DFT results

formula; space group; case; functional; r2SCAN-calculated critical temperature for superconductivity at an electron doping level of 0.05 per atom [K]; superconducting Tc from an anisotropic r2SCAN calculation with 0.05 extra electrons/atom [K]; r2SCAN electron-phonon coupling constant λ at a doping of 0.05 electrons per atom; logarithmic moment ω_log of the r2SCAN Eliashberg spectral function at a doping level of 0.05 e⁻/atom [meV]
hexagonal InGaSe2 (indium gallium selenide); P-6m2; carriers: electrons, per-atom: 0.05; r2SCAN; 4.4; 4.4; 0.91; 6.4
tetragonal Pr2Dy2Bi2O8BrCl; P4mm; carriers: electrons, per-atom: 0.05; r2SCAN; 2.5; 7.2; 0.55; 16.1
monoclinic SbSiTe3; C2/m; carriers: electrons, per-atom: 0.05; r2SCAN; 5.6; 5.8; 0.92; 7.9